Calculated properties

Calculations on the gas-phase protolysis Ti(CH3)2Cp2 + CH3OH → Ti(CH3O)(CH3)2Cp + CpH with ωB97X-D3(BJ) yield a length of the first reactant's titanium–carbon bond undergoing reaction of 2.36 Å, a Mayer bond order (MBO) of the reactive Ti–C bond in the first reactant of 1.91, a Hirshfeld stockholder charge of the first reactant's titanium atom of 0.34 e, a H–O interatomic distance for the bond undergoing reaction in the second reactant of 0.96 Å and a H-O Mayer BO (reacting bond, reactant 2) of 0.98.